Simulation summary

Task: estimate the r²SCAN result for Au2HgSnTe4 (I-42m).
Answer: density of states N(E) averaged over approximately E_F ± 0.2 eV 0.100 states/eV per atom

Task: estimate the OFR2 result for YLa2Ga3 (P4/mmm).
Answer: density of states N(E) averaged over approximately E_F ± 0.2 eV 0.466 states/eV per atom

Q: What does HSE06 give for Zr₃Zn₂In (P4/mmm, #123)?
A: The density of states N(E) averaged over approximately E_F ± 0.2 eV is 0.686 states/eV per atom, the arithmetic mean of the Voigt and Reuss shear moduli is 42.45 GPa, the Hill Young's modulus E_H is 111.9 GPa, the C11 is 128.6 GPa, the C12 is 97.75 GPa and the C13 is 82.15 GPa.

Task: estimate the SCAN result for Al₂Ni₃As (R3̄m, #166) (remark: doubtful: the average over energy may be far from the value at the Fermi level itself, and can even change the other way).
Answer: density of states N(E) averaged over approximately E_F ± 0.2 eV 0.415 states/eV per atom

Task: estimate the AM05 result for MoAu₂ (C2/c, #15).
Answer: density of states N(E) averaged over approximately E_F ± 0.2 eV 0.961 states/eV per atom

Task: estimate the optB88-vdW result for SrIn₂Ag₃ (P6/mmm, #191).
Answer: density of states N(E) averaged over approximately E_F ± 0.2 eV 0.459 states/eV per atom

Task: estimate the r²SCAN result for tin ditelluride (SnTe₂) (Pnnm, #58).
Answer: density of states N(E) averaged over approximately E_F ± 0.2 eV 0.246 states/eV per atom, direction-averaged Drude plasma frequency 1.620 eV and directionally averaged resistivity–mean free path product 83.47 10⁻¹⁶ Ω m²

Q: What does HSE06 give for molybdenum diphosphide (MoP₂) (Fd3̄m, #227)?
A: The density of states N(E) averaged over approximately E_F ± 0.2 eV is 0.539 states/eV per atom, the C11 is 55.14 GPa, the C12 is 51.57 GPa and the C44 is -5.54 GPa.

Task: estimate the vdW-DF-cx result for TaSnSSe₃ (P3m1, #156).
Answer: density of states N(E) averaged over approximately E_F ± 0.2 eV 0.605 states/eV per atom

Task: estimate the HSE06 result for RuAgO₃ (Pmmm, #47).
Answer: density of states N(E) averaged over approximately E_F ± 0.2 eV 0.161 states/eV per atom

Q: What does r²SCAN give for Hf₂ZnN (R3̄m, #166) (+1.2% biaxial strain in the (0001) plane)?
A: The density of states N(E) averaged over approximately E_F ± 0.2 eV is 0.344 states/eV per atom, the ΔE vs. the undeformed cell is 4.014 meV atom⁻¹ and the average in-plane normal stress (+ tensile, − compressive) is 3.454 GPa.

Task: estimate the r²SCAN+SOC result for TiFe4Pd (F-43m) (remark: doubtful).
Answer: density of states N(E) averaged over approximately E_F ± 0.2 eV 0.775 states/eV per atom, max. atomic spin moment m_s 2.669 μ_B and maximum absolute site-resolved orbital moment m_orb 0.049 μ_B

Q: What does PBEsol give for InBNAs (R3m, #160) (+3% shear strain between [1-100] and [0001])?
A: The density of states N(E) averaged over approximately E_F ± 0.2 eV is 0.043 states/eV per atom, the ΔE vs. the undeformed cell is 1.802 meV atom⁻¹ and the shear stress is 1.292 GPa.

Task: estimate the LDA result for HfScCu (P4/mmm) (remark: doubtful: the average over energy may be far from the value at the Fermi level itself, and can even change the other way).
Answer: density of states N(E) averaged over approximately E_F ± 0.2 eV 1.351 states/eV per atom

Q: What does PBEsol give for Ti4CuGaN2 (P-6m2)?
A: The density of states N(E) averaged over approximately E_F ± 0.2 eV is 0.601 states/eV per atom, the C11 is 309.0 GPa, the C12 is 95.11 GPa, the C13 is 109.1 GPa, the C33 is 285.9 GPa and the C44 is 35.99 GPa.

Q: What does optB86b-vdW give for CuCd₂GaO₄ (I4̄2m, #121)?
A: The density of states N(E) averaged over approximately E_F ± 0.2 eV is 0.331 states/eV per atom, the spin polarisation in the vicinity of the Fermi level is -63.52 % and the max. atomic spin moment m_s is 0.123 μ_B.